Computed values

formula & symmetry & functional & atomic volume [Å3/atom] \\
\hline
LiMo6Cl13 & #2 & r2SCAN+U & 26.7 \\